c-SrTiO3:Hf (Pm-3m) with Hf_Ti on 12.5% of Ti sites, 2.1×10²¹ cm⁻³, periodic dopants in charge state q = 0, undoped lattice parameters from r2SCAN, w/o SOC by HSE06 on r²SCAN geometries (remark: not checked against measurements; forms that distort the whole host were lower) → shift of the lowest split CBM level upon doping 0.065 eV, spectral weight of the lowest CBM-derived level 74 %, shift of the second-lowest split CBM level upon doping 0.478 eV, spectral weight of the first excited sublevel of the split conduction band minimum (CBM) 23 %
free-standing Hf0.5Zr0.5O2 slab (parent phase: polar orthorhombic Pca21, orientation: (001), cation layers: 6), c polar axis, Hf and Zr ordered in alternate planes, 1×2 lateral cell, 2 pairs of OH⁻ (positive face) and H⁺ (negative face), 2 In at Hf sites plus 1 O vacancy per 53 Å² cell, dopants in the surface cation layer of the positive face by r²SCAN+rVV10 (remark: not checked against measurements; includes a lasting rearrangement of the host) → doping energy per In atom, bixbyite In2O3 source and m-HfO2 sink 0.016 eV per In
GaF3(01-12) (6-fold coordinated site), reaction Ga* + F* + Si(CH3)3(OCH3)(g) → Ga(OCH3)* + SiF(CH3)3(g) at a top Ga atom (originally bonded to 6 F), surface unit cell of 2.01 nm² by ωB97M-V//r²SCAN+rVV10 (remark: not checked against measurements; a state may be metastable) → reaction energy of ligand uptake -0.80 eV
OH⁻-mediated Ge–Si bond scission in the SiGe model cluster GeH2(SiH3)-SiH3 in water, reactants plus 2 explicit H2O, etchant conc. 1 M, direct non-adduct route by DLPNO-CCSD(T)/CBS//B3LYP-D4 plus ωB97M-V/SMD solvation (remark: this method missed its lab check; ωB97M-V's barriers for Ge and SiGe are far above those from measured etch rates) → maximum Gibbs energy rise from the reactants or any minimum to a later transition state at 25 °C 113.6 kJ mol⁻¹, log10 of the Eyring rate constant per bond (s⁻¹) at 25 °C and 1 M etchant -7.1
polar orthorhombic (Pca21) Hf0.75Zr0.25O2 with Al on 6.25% of the cation sites and compensating vacancies on 1.56% of the O sites, stress-free, one quasi-random Hf23Zr7Al2O63 cell, uniform polarization reversal with oxygen crossing the cation planes, through Pbcm by DFT-LDA (remark: the same calculation in r2SCAN+rVV10 missed its lab check; real films switch at far lower fields) → Ec,int from the path's maximum slope, forward direction 18.9 MV/cm, intrinsic coercive field from max. dE/dP along the path, backward switching 17.1 MV/cm
α-quartz SiO2 in P3221, Ge on Si's site next to Hf on Si's site, charge -1, spin 1/2, about C1 symmetry by r²SCAN on HSE06 geometries (remark: a lower, rearranged state exists) → sum of Ge atomic spin populations 0.53 electrons, sum of Hf atomic spin populations 0.00 electrons, sum of O atomic spin populations 0.45 electrons, sum of Si atomic spin populations 0.02 electrons
orthorhombic HfO2 (hafnium oxide) in Pca21, complex formed by Sc incorporated on the Hf sublattice and Ti incorporated on the Hf sublattice, charge 0, spin 1/2, about C1 symmetry, nucleus: Hf with 7 O at 2.03 to 2.26 Å, 4.65 Å from the atom with the most spin by PBEsol on HSE06 geometries (remark: hardly checked against measurements for such a metal; a lower, rearranged state exists; the electron may be partly the host's own; the isotropic part lacks core polarization) → ¹⁷⁷Hf isotropic hyperfine parameter a_iso 1.79 MHz, ¹⁷⁷Hf anisotropic hyperfine parameter b (A∥ = a + 2b) 1.19 MHz
amorphous Ga-Zn mixed oxide with a molar Ga-to-Zn ratio of 1:2, O atom (bonded to 1 Ga and 2 Zn; 2.55 Å from the defect) at an O vacancy holding one H (charge -1; as H on metal; the missing O was bonded to 3 Ga; nearest metals Ga at 1.5 Å, Ga at 1.9 Å, Ga at 2.0 Å, Zn at 2.5 Å and Zn at 3.4 Å) by DFT (r2SCAN) (remark: such values missed their lab check; a learned potential made the glass; it may ionize in a larger cell; metals trap two of the electrons, and in HSE06 such forms are almost never as stable as charge +1) → ¹⁷O QCC (C_Q) 4.97 MHz, asymmetry parameter η of the electric field gradient tensor 0.56
a-InGaZnO4 (6.9 OH/nm²), band of the Si-O stretch of O bonded to Ga and Si (mixed with the Ga-O stretch of O bonded to Ga and Si; one mode per cell) at the reacting site before the step O-H* + O-SiH2(NHtBu)* → (O)2SiH2* + tBuNH2 (earlier: SiH2(NHtBu)2 binds at O-H and loses NHtBu as tBuNH2), 1.2 nm² supercell by DFT (PBEsol) (remark: not checked against measurements; one small patch, and a learned potential made the glass) → out-of-plane IR intensity per cell 15 km/mol
hydrogen-free a-SiOC containing 9 at.% carbon (Si42C10O64 cell), reaction Si-O + HBr → Si-Br + H-O of one molecule with one Si-O bond, one bond chosen for a low TS, 1.65 Å long, coordination 3 O + 1 C at the attacked Si and 2 Si at the leaving O, angle at that O 92° by r²SCAN+rVV10 (remark: the glass is a bond-switching model; the highest of 2 saddles) → zero-point correction to ETS, with the free gas and the empty glass as reference 0.02 eV
HCOOH adsorbed on O-precovered Ru(10-15) with 8.9 O atoms per nm², 1.35 nm² surface supercell by r²SCAN+rVV10//rev-vdW-DF2 (remark: the same calculation in rev-vdW-DF2 missed its lab check on clean surfaces; an adsorbed state may be short-lived; the search may have missed a lower arrangement of the layer) → ΔΔE_ads vs. clean surface (positive = weaker binding) 0.41 eV
ScAl in Pm-3m, free-standing 0.76 nm diameter [100] nanowire, 8 atoms per repeat, as Al4Sc4, 300 K, current along the wire by RPBE on rescaled r²SCAN geometries (remark: not checked against measurements) → G_ball 2.98 G₀, area-normalized ballistic conductance 0.496 ×10¹⁵ S/m², ballistic G/A as a fraction of the bulk value 1.31, fraction of bulk conductivity at the same constant scattering time 0.859, majority-spin fraction of the ballistic conductance 49 %
wurtzite AlN with Li on 12.5% of the cation sites and P on 12.5% of the cation sites, stress-free, one quasi-random Al36Li6P6N48 cell, lowest unconstrained path found for polarization reversal in 48 formula units by HSE06 on r²SCAN+rVV10 geometries → calculated VBM–CBM gap (at the transition state) 1.4 eV
the reaction SiHOCH3* → CH3O* + SiH* on Si-terminated ZrSi2(021) (axes c < a < b) by harmonic transition-state theory on rev-vdW-DF2 (remark: this method missed its lab check on barriers) → log10 kf(200 °C) in s⁻¹ 8.4, log10 kf(300 °C) in s⁻¹ 9.3, log10 kf(400 °C) in s⁻¹ 9.9, log10 of the reverse rate coefficient in s⁻¹ per surface site at 300 °C, for unit coverages of the reacting species 1.2
normal spinel MgAl2O4, K incorporated on the Al sublattice by hybrid DFT (HSE06) (remark: the host's gap may be too narrow) → trap level Et − Ev (+/0) 0.79 eV, trap depth Ec − Et (+/0) 6.39 eV, trap level Et − Ev (0/-) 1.60 eV, trap depth Ec − Et (0/-) 5.59 eV, trap level Et − Ev (-/2-) 1.85 eV, trap depth Ec − Et (-/2-) 5.33 eV
bare GaN(10-10), surface Ga atom (bonded to 3 N, and to O of the adsorbate; level with the adsorbate-free surface's top heavy atom) beside intact adsorbed iPrOH, coverage 1.01 per nm² by r²SCAN ΔSCF on r²SCAN+rVV10 geometries (remark: its lab check passed, but had no case like this; at best metastable, as a reacted form is lower) → Ga 2p3/2 CLS relative to the substrate component 0.32 eV, Ga 2p3/2 initial-state shift vs. the substrate line 0.08 eV, Ga 2p3/2 XPS shift due to final-state effects, measured from the substrate's own peak 0.24 eV
beta-Si3N4, complex formed by Hf incorporated on the Si sublattice and an O interstitial, charge -1, spin 1/2, about C1 symmetry, nucleus: N with 3 Si at 1.73 to 1.75 Å, 4.84 Å from the atom with the most spin by hybrid DFT (HSE06) (remark: this charge is never the stable one) → ¹⁴N principal hyperfine coupling constant (smallest in magnitude) 1.37 MHz, ¹⁴N A-tensor eigenvalue of intermediate magnitude 1.40 MHz, principal ¹⁴N hyperfine coupling constant of largest magnitude 5.00 MHz, part of the ¹⁴N hyperfine constant a_iso due to core-electron spin polarization -1.05 MHz
pyridine adsorbed on graphite(0001), associative (non-dissociative) adsorption at 0.77 nm⁻² by r²SCAN+rVV10 → shortest non-bonded adsorbate C to surface C distance 3.27 Å
alpha-Al2O3 in R-3c, W interstitial, spin magnetic moments of 2 and 1 μB in charge states +2 and +1, respectively by DD-r²SCAN → trap level Et − Ev (2+/+) 6.68 eV, trap depth Ec − Et (2+/+) 3.47 eV
zinc-blende GaAs in F-43m, complex formed by a Ga-site vacancy and a H interstitial, ground-state configuration in each charge state by hybrid DFT (HSE06) → lowest eigenvalue of the elastic dipole tensor in charge state -1, with the Fermi level at the VBM (positive for lattice expansion) -5.7 eV, intermediate principal double-force moment of the defect (elastic dipole, positive = expansive), charge -1, Fermi level at the top of the valence band -1.8 eV, highest principal component of the elastic dipole tensor, P_max (charge state -1, Fermi level at the valence band maximum, positive for expansion of the host) -0.7 eV
BN in F-43m, S on N's site next to a vacancy of B, charge -2 by DFT (r2SCAN) (remark: such values missed their lab check) → mean initial-state N 1s binding energy shift of 3 atoms at 2.0 Å from the defect centre, relative to the pristine crystal -3.63 eV
ScF3(100) (6-fold coordinated site), ligand transfer F* + SiCl4 → Cl* + SiFCl3, which hands Cl to a top Sc atom (originally bonded to 6 F), surface unit cell of 1.62 nm² by rev-vdW-DF2//r²SCAN+rVV10 (remark: r2SCAN+rVV10 missed its lab check on barriers; a more strongly bound state lies off this path) → effective activation energy Ea,eff (largest uphill climb from any state to a later one, desorption included) 0.50 eV
CuAu-ordered GaAlAs2 in P-4m2, interstitial Fe, an ordered alloy by hybrid DFT (HSE06) (remark: a lower state may be missing; this method missed its lab check) → lowest thermodynamically stable charge state 0.00 e
perovskite SrZrO3 with 1 Zn for Sr in 8 formula units, stress-free, space group Pm, pseudocubic axes a ≤ b ≤ c, single domain at 0 K and fixed strain by DFT (PBEsol) (remark: the same calculation in r2SCAN+rVV10 missed its lab check; the cell is polar, so this may be a frozen ferroelectric's response; its force constants are noisier than usual) → smallest eigenvalue of the static dielectric tensor 29.3, intermediate principal static relative permittivity 33.1, largest principal static dielectric constant 35.0
GaP (F-43m) with Ge on 1.56% of the P sites (3.9×10²⁰ cm⁻³), periodic array of neutral dopants, at the undoped r2SCAN lattice, no spin-orbit coupling by LAK on r²SCAN geometries (remark: not checked against measurements; its carriers are neither clearly free nor bound) → energy of the L-point electron valley measured from the conduction-band edge, without doping 0.229 eV, shift of the L-point conduction band valley relative to EC after doping 0.000 eV, undoped-host Γ-valley offset EΓ − Ec 0.660 eV, change with doping in the energy of the zone-centre valley relative to the conduction band edge -0.004 eV
Si dangling bond (backed by two N and one O) with added O near the interface of Si2N2O on Si(001), d_int = 3.4 Å (in a-Si2N2O, from interface #2) by DFT (r2SCAN) (remark: one site in one model; shallow levels aren't counted; a lower structure may be missing; the passivant also bonds to other atoms) → stable charge q for EV ≤ EF ≤ EC of Si -1 e
a 4-layer stack of GaSe in AbbA BccB CbbC BccB stacking, sites lettered from the bottom, anions in capitals by r²SCAN+rVV10 → unit-cell parameter frozen at the single-layer value 3.751 Å
clean In0.5Ga0.5As(110) slab, C atom (bonded to H and 2 C; one of 3 alike) of intact adsorbed pyridine, surface coverage 0.69 nm⁻² by r²SCAN+rVV10 (remark: the alloy is an ordered stand-in) → d(C–H) 1.08 Å, smallest bond length d(C–C) 1.38 Å, max. C-C bond distance 1.39 Å, height z (z = 0 at the top heavy atom of the adsorbate-free surface) 3.0 Å
Ni(CH2CHCH2)2* dissociating to Ni(CH2CHCH2)(CH2CCH2)* and H* on δ-Ni2Si(100) (b < a < c), Ni-terminated and precovered with 22.9 Ni/nm², 1.05 nm² surface supercell by r²SCAN+rVV10//rev-vdW-DF2 (remark: the same calculation in rev-vdW-DF2 missed its lab check on clean surfaces' barriers; may include the slab's own magnetism; close to its periodic image, so may depend on the cell's size; an adsorbed state may be short-lived; the program warned about an electronic state; only an estimate, as no saddle converged) → barrier height from the adsorbed reactant to the transition state 0.90 eV
the gas-phase reaction Hf(MeCp)2(CH3)2 + SiH3OSiOSiH3 → Hf(Si(CH3)(OSiH3)2)(MeCp)2(CH3), second reactant: a molecular model of a twofold Si, which is a silylene; surface modeled: silica by transition-state theory with Eckart tunneling on ωB97M-V//ωB97X-D3(BJ) (remark: not checked against measurements; overstated, as the saddle lies below the reactants) → base-10 logarithm of the high-pressure-limit probability of reaction per collision at 100 °C -4.5, base-10 logarithm of the high-pressure-limit probability of reaction per collision at 200 °C -5.1, base-10 logarithm of the high-pressure-limit probability of reaction per collision at 300 °C -5.5, base-10 logarithm of the high-pressure-limit probability of reaction per collision at 400 °C -5.7
amorphous In-Zn mixed oxide with a molar In-to-Zn ratio of 1:3, O atom (bonded to 1 In and 3 Zn; 3.33 Å from the defect) at interstitial H (charge -1; as a hydroxyl; nearest metals In at 2.6 Å, Zn at 2.7 Å, In at 2.7 Å, Zn at 2.9 Å and Zn at 2.9 Å) by DFT (r2SCAN) (remark: such values missed their lab check; a learned potential made the glass; it may ionize in a larger cell; metals trap two of the electrons, and in HSE06 such forms are almost never as stable as charge +1; includes a lasting rearrangement of the glass; the sign means little, as η is near 1) → ¹⁷O QCC (C_Q) 2.32 MHz, asymmetry parameter η of the electric field gradient tensor 0.90
InAl3P4 in P-43m, interstitial Ni, an ordered alloy by DD-RSH-CAM (remark: a lower state may be missing; less sure for a partly filled d or f shell; this method missed its lab check) → trap level Et − Ev (2+/+) 0.84 eV, trap depth Ec − Et (2+/+) 1.71 eV